Task: estimate the r2SCAN+rVV10 on rev-vdW-DF2 geometries result for an ordered monolayer of the amine C10H6F17N (R-NH2 → RNH2*, R = 1H,1H,2H,2H-perfluorodecyl) on bare Mo(110) (2.38 molecules per nm², 1 per cell) (remark: not checked against measurements).
Answer: grafting energy per molecule from the vapour onto the ungrafted surface (favourable when negative) -2.15 eV and substrate workfunction (WF) before SAM deposition 4.76 eV

Task: estimate the DFT (PBEsol) result for O at the coincidence interface of Cu(111) with Ta-terminated rock-salt TaN(111) (one solute atom per 0.72 nm², matched at 13:9 surface cells, rotated by 13.9°, TaN strained by -2.3% and -2.3%) (remark: the same calculation in r2SCAN missed its lab check; an idealized interface, with no sites tried inside the TaN; the partner has distorted; the conductor would break within itself first).
Answer: change in Griffith work of interfacial separation per solute atom (Rice-Wang, negative if embrittling), solute on the TaN fracture surface -2.92 eV

Q: What does PBE0-D3(BJ) give for gaseous Ca(iPr-fmd)2 (iPr-fmd: N,N'-diisopropylformamidinato)?
A: The Ca-N bond length (central atom to ligand) is 2.326 Å, the IAO net atomic charge on the central calcium atom is 1.73 e and the QTAIM atomic charge q(Ca) at the central atom is 1.61 e.

Task: estimate the PBEsol + defect scattering theory result for Ni replacing Si in WSi2 in I4/mmm, tetragonal (remark: not checked against measurements; only the initial slope, as a whole at.% may add far less; may not be converged with the cell's size; spin-orbit coupling would change it).
Answer: Tr(Δρ_0)/(3c) (c → 0) 134 μΩ cm per at.%